r2SCAN+rVV10 gives HfCl4 adsorbed on a full inhibitor layer of bis(dimethylamino)dimethylsilane (bound by SiMe2(NMe2)2 + H* → SiC4H12N* + C2H7N; 1.8 per nm²) on amorphous Al2O3 with 7.2 OH per nm² (1.11 nm² cell) (remark: one patch of a glass that a learned potential made; the slab has a lower form) a d(Cl_ads–Al_surf), shortest of 2.84 Å, a d(Hf_ads–O_surf), shortest of 2.11 Å, an elevation of the precursor's Hf above the highest non-hydrogen atom of the undisturbed layer of -1.3 Å and a Q_Bader(adsorbate) of -0.14 e.